Calculated properties

At the PBEsol level, Ag4Co3IrTe8 [R-3m, No. 166] shows an elastic constant C33 of 193.4 GPa, an elastic constant C44 of 4.89 GPa, a highest zone-centre vibration of the computed cell of 260.9 cm⁻¹ and a Poisson's ratio (Hill average) of 0.402.
According to PBEsol, Ge substituting for In (Ge_In) in YScInN3 [Pmmn, No. 59] (1 of 8 replaced) has a substitution energy of 1.16 eV.